{"formula": "GeBiGaS4", "sg": "I-4m2", "xc": "DFT (PBEsol)", "remark": "doubtful", "density of states within about 0.2 eV of the Fermi level [states/eV per atom]": 0.142}